First-principles data

rhombohedral BST50 (BaSrTi₂O₆) [R3m] | DFT-PBE | ΔHf -3.14 eV per atom
monoclinic BiSb₃Se₂Te₄ [Pm], sheet, 1L nanosheet | HSE06@PBE (remark: doubtful) | ionization potential (IP) 5.08 eV